Task: estimate the r2SCAN shifted to the HSE06 gap with spin–orbit coupling result for rhombohedral K2TlLaBr6 (No. 146).
Answer: refractive index at long wavelengths 1.75, electronic permittivity 3.07, refractive index at 589 nm 1.79, birefringence at long wavelengths 0.017, birefringence at 589 nm 0.019 and Abbe number 26

Task: estimate the r2SCAN+rVV10 shifted to the HSE06 gap result for tetragonal Tl2CdSnSe4 (No. 121).
Answer: refractive index at long wavelengths 2.95, electronic permittivity 8.70, refractive index at 589 nm 3.52, birefringence at long wavelengths 0.110, birefringence at 589 nm 0.091 and onset of direct absorption at 1 per μm 2.12 eV

Q: What does r2SCAN shifted to the HSE06 gap give for monoclinic LaYCrN4 (No. 11)?
A: The refractive index at long wavelengths is 2.69, the electronic permittivity is 7.23, the refractive index at 589 nm is 2.91, the birefringence at long wavelengths is 0.125, the birefringence at 589 nm is 0.166 and the onset of direct absorption at 1 per μm is 2.83 eV.

Q: What does r2SCAN+rVV10 shifted to the HSE06 gap give for monoclinic YbBiCl6 (No. 5)?
A: The refractive index at long wavelengths is 1.83, the electronic permittivity is 3.33, the refractive index at 589 nm is 1.88, the birefringence at long wavelengths is 0.043, the birefringence at 589 nm is 0.067 and the Abbe number is 11.

Q: What does r2SCAN shifted to the HSE06 gap give for Bi2Pd2O7 (Fd-3m)?
A: The refractive index at long wavelengths is 2.98, the electronic permittivity is 8.89, the refractive index at 589 nm is 3.47, the onset of direct absorption at 1 per μm is 1.84 eV, the theoretical onset above band gap is 0.21 eV and the onset of direct absorption at 10 per μm is 2.32 eV.

Q: What does r2SCAN+rVV10 shifted to the HSE06 gap give for monoclinic Ba2Zn2As3 (No. 12)?
A: The refractive index at long wavelengths is 3.38, the electronic permittivity is 11.4, the refractive index at 589 nm is 3.83, the birefringence at long wavelengths is 0.171, the birefringence at 589 nm is 0.341 and the onset of direct absorption at 1 per μm is 1.04 eV.

Q: What does r2SCAN+rVV10 shifted to the HSE06 gap give for C22H28Cl6O9 (R3m)?
A: The refractive index at long wavelengths is 1.64, the electronic permittivity is 2.68, the refractive index at 589 nm is 1.65, the birefringence at long wavelengths is 0.034, the birefringence at 589 nm is 0.038 and the Abbe number is 53.

Q: What does r2SCAN+rVV10 shifted to the HSE06 gap give for monoclinic FrAgAu2S2 (No. 12)?
A: The refractive index at long wavelengths is 2.36, the electronic permittivity is 5.58, the refractive index at 589 nm is 2.53, the birefringence at long wavelengths is 0.236, the birefringence at 589 nm is 0.331 and the onset of direct absorption at 1 per μm is 2.62 eV.